Simulation summary

Q: What does r²SCAN+rVV10 give for the Al(001)/P4mm-PbTiO3(001)/Al(001) junction in short circuit (16-cation-plane film, TiO2-terminated at the bottom and PbO-terminated at the top, Al (fcc) strained to the film in-plane lattice, sharp interfaces, single domain, polarization up toward the top electrode, plane numbering starting at the interface the polarization points away from) (remark: not checked against measurements)?
A: The out-of-plane polar cation-anion offset in cation plane 13 is 0.37 Å, the out-of-plane polar cation-anion offset in cation plane 14 is 0.53 Å, the out-of-plane polar cation-anion offset in cation plane 15 is 0.37 Å and the out-of-plane polar cation-anion offset in cation plane 16 is 0.58 Å.